First-principles data

MACE-MPA-0+D3(BJ) (machine-learned potential) run on hafnium iron arsenide Hf2Fe3As2 (space group R3m) finished: single-crystal elastic constant C44 = 74.19 GPa, highest phonon frequency at q = 0 for the cell used in the calculation = 245.1 cm⁻¹, Hill-averaged Poisson ratio = 0.349, isotropic aggregate V_P = 5.035 km/s, polycrystalline transverse sound velocity = 2.426 km/s, θ_D from the mean sound velocity = 336.6 K
DFT-PBEsol run on AgGaS2 (AGS) (space group P-4m2) finished: single-crystal elastic constant C44 = 30.03 GPa, Hill-averaged Poisson ratio = 0.357, isotropic aggregate V_P = 4.628 km/s, polycrystalline transverse sound velocity = 2.180 km/s, θ_D from the mean sound velocity = 265.1 K; vs measured: AgGaS2 (I-42d): Poisson's ratio = 0.37, Debye temperature = 255 K (T -> 0 K)
PET-OMAD-S (machine-learned potential) run on CsSbS2 (space group R3m) finished: single-crystal elastic constant C44 = 22.31 GPa, highest phonon frequency at q = 0 for the cell used in the calculation = 248.0 cm⁻¹, Hill-averaged Poisson ratio = 0.281, isotropic aggregate V_P = 3.781 km/s, polycrystalline transverse sound velocity = 2.088 km/s, θ_D from the mean sound velocity = 227.5 K
DFT-PBEsol run on C11b AlCr2 finished: single-crystal elastic constant C44 = 87.98 GPa, Hill-averaged Poisson ratio = 0.279, isotropic aggregate V_P = 7.536 km/s, polycrystalline transverse sound velocity = 4.171 km/s, θ_D from the mean sound velocity = 600.9 K